crystal  method  remark  relative energy of substitutional Co, referenced to the most stable Co state there [eV]  energy of the Co_Ru–V_Ru pair relative to the most stable Co state there [eV]  energy of interstitial or interstitialcy Co above the most favourable Co configuration there [eV]
Co diffusion along the (21-31) twin boundary in hcp Ru  GGA-PBEsol  the same calculation in r2SCAN missed its lab check  0.00  1.66  0.87